Formula	Case	Theory	Shortest bond from adsorbate N to surface Ru [Å]	N-N bond length within the adsorbate [Å]	N-O bond length within the adsorbate [Å]
N2O* on Cl-precovered Ru(0001), 5.9 Cl nm⁻²	cell cross-section 1.02 nm^2	rev-vdW-DF2	2.02	1.14	1.19